ordered Al0.5Ga0.5SbO4 (P2, #3) by HSE (remark: doubtful: it includes the strain energy of another functional's geometry) -> E_mix (ref. AlSbO4 and GaSbO4, both P2/c) 3.764 meV per atom
Ti2CO (P4/mmm, #123) by r²SCAN-L -> volume 9.9 Å3/atom
W4AlC2As (P-6m2, #187) by r²SCAN -> formation energy per atom 0.13 eV atom⁻¹
KInSiGeO6 (C2) by MACE-MPA-0 (machine-learned potential) -> volume 13.4 Å3/atom
Ba2CdBi2 (Cmc2_1, #36) by r²SCAN -> cell parameter a 5.029 Å, cell parameter along the b axis 18.74 Å, c-axis length 8.560 Å, D_calc 6.628 g/cm³, average nearest-neighbor distance ⟨dNN⟩ 3.225 Å, average distance d_avg from Bi to the 2 nearest atoms 3.076 Å
ordered Al0.5Sc0.5N (C2/m, #12) by SevenNet-0 (machine-learned potential) (remark: without LO-TO splitting) -> highest Γ-point phonon frequency 787 cm^-1
HgSb2Se2Cl2 (C2/m, #12), (001) biaxial strain, ε∥ = +2.4%, ε⊥ = 0 by HSE -> calculated VBM–CBM gap 1.46 eV
LaPtAlSi2 (I4mm, #107) by r²SCAN -> phonon-limited basal-plane resistivity at 300 K 25.27 μΩ cm, phonon-limited resistivity along the c axis at 300 K 41.35 μΩ cm, electron-phonon mass enhancement parameter λ 0.604, electron mean free path at 300 K 6.390 nm